Simulation summary

When neutral antisite Al on the P sublattice (site 7 of 8) in ordered In0.375Al0.625P (space group Cm) (32-atom supercell) is calculated with PBEsol (remark: doubtful), the calculated widest gap near the Fermi level is 0.295 eV. We ran AM05 on ZrTi2V2N5 (space group Immm) and found that its density of states within about 0.4 eV of the Fermi level is 0.578 states/eV per atom.